r²SCAN+rVV10 predicts that ordered Hg0.75Cd0.25S (space group No. 31) has a valence-band separation E_v1 − E_v2 of 0.00 eV.